HSE06 predicts that CaYP₇O₂₀ (C2/c, monoclinic) has a calculated direct band gap of 7.45 eV and a bandgap calculated with spin–orbit coupling (SOC) of 7.41 eV.

r2SCAN+SOC gives C10H19Cl2N5O2 (P21) a spin splitting of the valence band of 0.00 meV and a spin splitting ΔCB of 0.00 meV.

r2SCAN+SOC predicts that RbKPtS₂ (Imm2, orthorhombic) has a spin splitting of the valence band of 0.00 meV and a spin splitting ΔCB of 5 meV.

r2SCAN predicts that CoGeS (P2₁/c, monoclinic) has a 3d orbital population per Co atom (occupied states) of 7.9, a cobalt 3d band centre (filled states only, valence band top at zero) of -2.00 eV, a 4s orbital population per Ge atom (occupied states) of 1.6, a germanium 4s band centre (filled states only, valence band top at zero) of -8.09 eV, a 4p orbital population per Ge atom (occupied states) of 2.5 and a germanium 4p band centre (filled states only, valence band top at zero) of -3.56 eV.

r2SCAN gives Li₂TlIO₆ (R3, rhombohedral) a 2p orbital population per O atom (occupied states) of 5.0 and an oxygen 2p band centre (filled states only, valence band top at zero) of -2.15 eV.

r2SCAN+rVV10 gives La₂Se₃ (lanthanum(III) selenide) (Pnma, orthorhombic) a ∂Eg/∂p of -34.9 meV/GPa, a calculated derivative of the band gap with respect to ln V of 2.27 eV, a calculated derivative of the smallest direct gap with respect to ln V of 2.27 eV and an incompressibility K of 64.9 GPa.

r2SCAN+U gives CuCrTaO₆ (P4₂nm, tetragonal) a 3d orbital population per Cu atom (occupied states) of 8.9, a copper 3d band centre (filled states only, valence band top at zero) of -5.03 eV, a 3d orbital population per Cr atom (occupied states) of 3.9, a chromium 3d band centre (filled states only, valence band top at zero) of -3.34 eV, a 5d orbital population per Ta atom (occupied states) of 2.3 and a tantalum 5d band centre (filled states only, valence band top at zero) of -4.43 eV.

r2SCAN+rVV10 shifted to the HSE06 gap predicts that KNaPt(CN)₄·3H₂O (Cc, monoclinic) has a RI (long-wavelength limit) of 1.87, a high-frequency relative permittivity of 3.50, a birefringence Δn at long wavelengths of 0.301, a birefringence at a wavelength of 589 nm of 0.269, a threshold energy for direct absorption of 1 per micrometer of 1.87 eV and a calculated blueshift of the absorption onset from the bandgap of 0.01 eV.